r2SCAN+U run on rhombohedral calcium nickel fluoride (CaNiF6) [R-3] finished: mass density = 3.46 g/cc, signed distance to the hull of all other phases (positive above) = -63 meV atom⁻¹
r2SCAN+rVV10 run on tetragonal PdSi5P4 [I-4] finished: mass density = 3.33 g/cc, signed distance to the hull of all other phases (positive above) = 26 meV atom⁻¹, cohesive energy (E_coh) = 4.49 eV atom⁻¹
r²SCAN run on tetragonal barium strontium copper oxide (BaSr3Cu8O16) [P-4] finished: mass density = 5.61 g/cc, signed distance to the hull of all other phases (positive above) = 15 meV atom⁻¹, cohesive energy (E_coh) = 4.45 eV atom⁻¹
r2SCAN+rVV10 run on hexagonal potassium aluminum silicide (KAlSi) [P6_3/mmc] finished: mass density = 1.87 g/cc, signed distance to the hull of all other phases (positive above) = 57 meV atom⁻¹, cohesive energy (E_coh) = 3.26 eV atom⁻¹
r2SCAN+rVV10 run on monoclinic NbBr2Cl3 [C2/m] finished: mass density = 3.57 g/cc, signed distance to the hull of all other phases (positive above) = 3 meV atom⁻¹, cohesive energy (E_coh) = 3.63 eV atom⁻¹
r²SCAN run on trigonal lutetium scandium lead telluride (Lu3ScPb2Te2) [P3m1] finished: mass density = 9.06 g/cc, signed distance to the hull of all other phases (positive above) = 17 meV atom⁻¹, cohesive energy (E_coh) = 4.38 eV atom⁻¹, N(EF) = 0.17 per eV per atom
r2SCAN+rVV10 run on hexagonal NaPo [P6_3/mmc] finished: mass density = 5.59 g/cc, cohesive energy (E_coh) = 2.47 eV atom⁻¹, N(EF) = 0.465 per eV per atom
r2SCAN+rVV10 run on orthorhombic ReAsSe [Pmn2_1] finished: mass density = 10.64 g/cc, signed distance to the hull of all other phases (positive above) = 96 meV atom⁻¹, cohesive energy (E_coh) = 4.78 eV atom⁻¹, N(EF) = 0.03 per eV per atom
r2SCAN+rVV10 run on tetragonal NaZnPS4 [I-4] finished: mass density = 2.76 g/cc, signed distance to the hull of all other phases (positive above) = 6 meV atom⁻¹, cohesive energy (E_coh) = 3.43 eV atom⁻¹
r²SCAN run on cubic ScSn3 intermetallic [Pm-3m] finished: mass density = 6.85 g/cc, cohesive energy (E_coh) = 3.66 eV atom⁻¹, N(EF) = 0.616 per eV per atom
r2SCAN+rVV10 run on orthorhombic barium silver phosphide (BaAg2P4) [Fddd] finished: mass density = 5.25 g/cc, cohesive energy (E_coh) = 3.71 eV atom⁻¹, N(EF) = 0.081 per eV per atom
r2SCAN+rVV10 run on orthorhombic SrAu2GeS4 [I222] finished: mass density = 6.00 g/cc, cohesive energy (E_coh) = 4.04 eV atom⁻¹
r²SCAN run on triclinic K2MgPd2 intermetallic [P-1] finished: mass density = 2.61 g/cc, signed distance to the hull of all other phases (positive above) = 76 meV atom⁻¹, cohesive energy (E_coh) = 2.60 eV atom⁻¹, N(EF) = 0.48 per eV per atom
r2SCAN+rVV10 run on tetragonal LiInGeS4 [I-4] finished: mass density = 3.43 g/cc, signed distance to the hull of all other phases (positive above) = 6 meV atom⁻¹, cohesive energy (E_coh) = 3.76 eV atom⁻¹
r²SCAN run on Mg3In [I4/mmm] finished: mass density = 3.48 g/cc, signed distance to the hull of all other phases (positive above) = 15 meV atom⁻¹, cohesive energy (E_coh) = 1.98 eV atom⁻¹, N(EF) = 0.37 per eV per atom
PBEsol run on SrCu2Ga [R-3m] finished: mass density = 5.83 g/cc, N(EF) = 0.47 per eV per atom